At the ωB97M-V//r2SCAN+rVV10 level, the reaction HfCl4 → HfCl3* + Cl* at a full inhibitor layer of aniline (bound by aniline → aniline*; 3.3 per nm²), less one molecule per cell, on HfO₂ (amorphous, 6.7 surface F per nm²) (1.19 nm² surface unit cell) (remark: not checked against measurements; in the adsorbed product the ligand only bridges to the surface; one patch of a glass that a learned potential made; the slab has a lower form) shows an E(adsorbed products) − E(separated reactants) of -2.06 eV.

At the transition-state theory on rev-vdW-DF2//r2SCAN+rVV10 level, the reaction Ge-H* + MoOCl4 → Ge-MoOCl3* + HCl on Si-OH/Ge-H-terminated Si₀.₅Ge₀.₅(100), every dimer having OH on its Si and H on its Ge, on alternate sides of the row (1.22 nm² surface unit cell, gas-phase pressure of 10 Pa) (remark: this method missed its lab check on sticking probabilities; an electron probably moves on adsorption; one random arrangement of the alloy; with estimated vibrations) shows a log10 of the site-normalized net reaction rate in s⁻¹ at 150 °C, with competing channels neglected of 2.2, a log10 of the site-normalized net reaction rate in s⁻¹ at 250 °C, with competing channels neglected of 3.9, a log10 of the site-normalized net reaction rate in s⁻¹ at 350 °C, with competing channels neglected of 4.0 and a log10 of the site-normalized net reaction rate in s⁻¹ at 450 °C, with competing channels neglected of 3.9.